Compound	Space group	System	Functional	Remark	Result
NbC	Fm-3m	decohesion between adjacent (111) planes	DFT (r2SCAN)	this method missed its lab check; leaves out plastic flow and lattice trapping	mode I Griffith fracture toughness 1.79 MPa m^0.5
the gas-phase reaction Hf(CH3)2Cp2 + SiH3OH → Hf(OSiH3)(CH3)Cp2 + CH4	-	second reactant: a molecular model of a lone silanol, in its smallest model; surface modeled: silica	PW6B95-D3(BJ)//ωB97X-D3(BJ)	not checked against measurements	enthalpy change of the reaction at 298 K -197.9 kJ/mol
the gas-phase ion-pair formation e⁻ + SiOFBr → SiOF⁺ + Br⁻ + e⁻	-	-	ωB97M-V//ωB97X-D3(BJ)	not checked against measurements	thermochemical threshold at 0 K 10.45 eV
gas-phase reaction V(NEtMe)4 + NH3 → V(NH2)(NEtMe)3 + HNEtMe	-	-	transition-state theory on r2SCAN-D4//PBE0-D3(BJ)	not checked against measurements; the barrier from the reactants' complex may be much higher	log10 of the reaction frequency per molecule (s⁻¹) in 100 Pa of co-reactant at 200 °C -5.8; log10 of the reaction frequency per molecule (s⁻¹) in 100 Pa of co-reactant at 300 °C -4.5; log10 of the reaction frequency per molecule (s⁻¹) in 100 Pa of co-reactant at 400 °C -3.6
TiN(100) (clean surface)	-	RuO4 adsorbed on a full inhibitor layer of butanethiol (bound by BuSH → C4H9S* + ½ H2; 5.6 per nm²), 1.78 nm² cell	optB88-vdW//r2SCAN+rVV10	not checked against measurements; the reference layer relaxed to a lower form	energy change on adsorption of the intact molecule (negative if bound) -0.61 eV
gas-phase dissociative ionization e⁻ + Al(EtCp)Me → Al(EtCp)⁺ + CH3 + 2 e⁻	-	-	PBE0-D3(BJ)//ωB97X-D3(BJ)	not checked against measurements	thermochemical threshold at 0 K 8.41 eV
Sn atom inserted into amorphous Ti37Al27C36	-	relaxed from the largest voids, mean over sites	DFT (r2SCAN)	a learned potential made the glass	on-site magnetic moment of tin in its relaxed configuration 0.0 Bohr magnetons; minimum interatomic distance to Sn at its resting site 2.58 Å
a shorted capacitor of wurtzite Al0.75Sc0.25N (0001) between Si-ended CoSi2(111) electrodes	-	8 cation planes thick, ordered alloy with zigzag chains of the rarer cation, fluorite-type CoSi2 strained to fit the film, abrupt single-domain model, at the interface that the polarization points toward	r2SCAN+rVV10	not checked against measurements; an electrode reconstructed	interface distance d from the film's terminal cations to the electrode's first atomic layer 2.27 Å; buckling of the first electrode layer 0.04 Å; areal Bader charge density of the nearer half of the electrode -5.13 e/nm²; average Bader charge of the film's outermost N atoms -2.26 e; maximum vertical offset Δz of the film's N from its outermost cations (positive toward the electrode) -0.49 Å
Mo(C6H6)/t-MoSi2(112) (Si-terminated)	-	-	rev-vdW-DF2	-	nearest-neighbour Mo_ads–Si_surf distance 2.59 Å; minimum Mo-Mo bond length between adsorbate and surface 3.25 Å; length of the longest Mo-C bond within the adsorbed species 2.34 Å; maximum C-C bond length within the adsorbate 1.43 Å
the reaction HCOOH* → CHOH* + O* on Rh(111)	-	-	rev-vdW-DF2	-	O-C bond length in the transition state (breaking bond) 2.00 Å; magnitude of the imaginary frequency at the transition state in the rigid-slab approximation 376 cm⁻¹; net Bader charge on the adsorbate in the activated complex -0.52 e; ZPVE correction to the forward barrier height -0.04 eV
a-Ta2O5 (4.7 OH/nm²)	-	reaction MoCl5 → MoCl4* + Cl* at a full inhibitor layer of acetic acid (bound by AcOH + OH* → C2H3O2* + H2O; 3.9 per nm²), 1.27 nm² cell, gas at 10 Pa	transition-state theory on rev-vdW-DF2//r2SCAN+rVV10	not checked against measurements; a lower path may exist; from a constrained structure, not a true saddle; one patch of a glass that a learned potential made; the reference layer relaxed to a lower form; the slab has a lower form; the top may be a constrained point on the way into the layer; with estimated vibrations	log10 of the first-order rate constant for reaction of the adsorbed species, in s⁻¹, at 400 °C 3.7
vapor-phase conversion of MoOCl4 and SiH3 into MoOCl3 and SiH3Cl by an abstraction mechanism	-	-	ωB97M-V//ωB97X-D3(BJ)	this method missed its lab check on transition metals' reaction enthalpies	enthalpy change of the reaction at 298 K -282.9 kJ/mol; free enthalpy of reaction Δ_rG at 100 °C and 1 bar -293.8 kJ/mol; free enthalpy of reaction Δ_rG at 200 °C and 1 bar -296.2 kJ/mol; free enthalpy of reaction Δ_rG at 300 °C and 1 bar -298.5 kJ/mol; free enthalpy of reaction Δ_rG at 400 °C and 1 bar -300.6 kJ/mol